Calculated properties

r2SCAN meta-GGA gives Ac$_2$ThNi$_4$ [P6/mmm] a volume of 24.6 Å³/atom.
HSE06 with charged-cell correction gives 10^20 cm⁻³ Nb-doped MoS$_2$ from growth at 1100 °C and anion share 0.9 an acceptor level of 0.167 eV.
VASP (PBEsol) gives aluminum-doped 4H-SiC with a doping concentration of 10^18.9 cm⁻³, grown at 1800 °C and anion share 1 (remark: in holes, at the solubility limit) a log10 of the doping limit per cm³ of 20.32.
r2SCAN meta-GGA predicts that RbBr$_2$F [P-6m2] has a volume of 35.5 Å³/atom.